Computed values

According to DFT-r2SCAN, Cd2Hg2ZnSe5 [I-4m2] has a ΔH_f of -0.55 eV/atom.